DFT results

[RPBE-D3//r2SCAN+rVV10] Cr(CO)6 adsorbed on bare anatase TiO2(101), coverage 0.86 per nm², intact (remark: not checked against measurements): adsorption energy (negative if bound) = -0.54 eV
[rev-vdW-DF2] atomic F adsorbed on bare cubic TaN(100), distorted, coverage of 0.65 nm⁻² (remark: the same calculation in r2SCAN+rVV10 missed its lab check; distant slab atoms move, so it may depend on the cell's size; the thin slab distorts; the surface is metastable, as it has a lower form): adsorption energy (negative if bound) = -5.93 eV, energy of adsorption from half an isolated F2 molecule = -4.75 eV
[HSE06-D3//r2SCAN+rVV10] Cl2 adsorbed on bare MgO(100), coverage 0.71 per nm², intact (remark: not checked against measurements): adsorption energy (negative if bound) = -0.67 eV
[ωB97M-V//r2SCAN+rVV10] ClF3 adsorbed on a β-Si3N4(0001) surface terminated with 6.0 NH2 nm⁻² and 6.0 NH nm⁻², molecular adsorbate, areal density 0.67 nm⁻² (remark: not checked against measurements; at best metastable, as a reacted form is lower in r2SCAN+rVV10): adsorption energy (negative if bound) = -0.77 eV
[ωB97M-V//r2SCAN+rVV10] NbCl5 on the bare p(2×2)-reconstructed Ge(100) surface with buckled dimers, molecular adsorbate, areal density 0.78 nm⁻² (remark: the same calculation in r2SCAN+rVV10 missed its lab check; partly dissociated, with a bond stretched by over 18%): adsorption energy (negative if bound) = -2.18 eV
[ωB97M-V//r2SCAN+rVV10] hexafluoroacetylacetone (enol) adsorbed on amorphous SiO2 with 4.1 OH per nm², molecular adsorbate, areal density 0.69 nm⁻² (remark: the same calculation in r2SCAN+rVV10 missed its lab check; one small patch, and a learned potential made the glass; the surface is metastable, as it has a lower form): adsorption energy (negative if bound) = -0.91 eV
[ωB97M-V//r2SCAN+rVV10] 1,2,4-triazole adsorbed on hydroxylated α-Al2O3(0001), with 15.3 bridging OH per nm², coverage 0.73 per nm², intact (remark: not checked against measurements): adsorption energy (negative if bound) = -0.82 eV
[vdW-DF2] Ti(NMe2)4 adsorbed on Ru(0001), with a full layer of H in fcc hollows, molecular adsorbate, areal density 0.99 nm⁻² (remark: not checked against measurements; at best metastable, as a reacted form is lower in r2SCAN+rVV10): adsorption energy (negative if bound) = -0.74 eV